{"formula": "3C-SiC", "sg": "F-43m", "case": "B on C's site, 3C polytype, charge 0, spin 1/2, about C1 symmetry, nucleus: Si with 3 C at 1.89 to 1.90 Å and 1 B at 1.92 Å, 1.92 Å from the atom with the most spin", "xc": "DD-PBE0 on HSE06 geometries", "net unpaired spin inside the atomic Voronoi polyhedron [electrons]": 0.004}
{"formula": "orthorhombic HfO₂", "sg": "Pca2₁", "case": "(v_{Hf} + v_{O}) complex, charge -3, spin 1/2, on the O site with 3 Hf at a mean 2.10 Å, about C1 symmetry, nucleus: Hf with 6 O at 2.01 to 2.24 Å, 3.5 Å from the atom with the most spin", "xc": "r2SCAN on HSE06 geometries", "remark": "the electron may be partly the host's own", "net unpaired spin inside the atomic Voronoi polyhedron [electrons]": 0.251}
{"formula": "Si", "case": "Znᵢ defect, charge +1, spin 1/2, about Td symmetry, nucleus: Si with 4 Si at 2.35 to 2.36 Å, 4.54 Å from the atom with the most spin, mean of 12 alike", "xc": "DD-PBE0 on HSE06 geometries", "remark": "probably depends on the cell's size", "net unpaired spin inside the atomic Voronoi polyhedron [electrons]": 0.010}